compound  space group  theory  remark  ΔH_f [eV atom⁻¹]
Mg6In2N  P4/mmm  LDA  -  -0.35
Ru2TiCN2  I4/mmm  PET-OMat-S (machine-learned potential)  -  0.06
Sn4S5Se3  P3m1  BEEF-vdW  doubtful: it relaxed to a cell whose proportions differ from the given one's by over 8%  -0.39
LiCrBr4  I-4  PET-OMat-S (machine-learned potential)  -  -1.03
In2Ge2Te7  Fd-3m  LAK  doubtful: it includes the strain energy of another functional's geometry  0.21
RbNaZnF6  P312  HSE06  doubtful: a missing or small moment may come from starting with too little spin, or none  -1.81
PdPtSi2  Pmn2_1  AM05  doubtful: it includes the strain energy of another functional's geometry  -0.70
BaSr2CaS4  P2/m  PBEsol  -  -2.16
V2WTa2  R-3m  PBEsol  -  0.02
Ca2Cu4SeS3  Cm  PBEsol  -  -0.95
Ti6WO12  R-3  r²SCAN  -  -2.99
In5Ga2Sb7  I-4m2  LDA  doubtful: it includes the strain energy of another functional's geometry  -0.07
As3PS6  Pm  r²SCAN  doubtful: it includes the strain energy of another functional's geometry  -0.08
Ga3AlSbAs3  Pmm2  SCAN  doubtful: it includes the strain energy of another functional's geometry  -0.33
LuNaSSe  R-3m  r²SCAN  -  -1.80
RbNaMg2P2  P4mm  MS1  -  -0.68